Within r²SCAN, Sc2Mg4C in R-3m is found to have a shear modulus of 20 GPa and a Young modulus of 53 GPa.